Calculated properties

## Mo2FeCoPt4 (P4/mmm)
DFT (r2SCAN) results
volume: 14.4 Å³/atom

## VRu3Ge2 (P4/nmm)
DFT (r2SCAN) results
remark: the magnetic order is undecided
largest atomic moment: 1.01 μB
magnetisation: 0.00 T
size of the spin polarisation at Fermi level: 0.00 %
lead of parallel spins over the best other order: -2 meV per magnetic atom

## NbWB2 (I4_1md), (110)-oriented surface
DFT (r2SCAN) results
work function: 4.41 eV

## Y2RhSi2 (C2/m)
DFT (r2SCAN) results
net magnetic moment: 0.00 μB/atom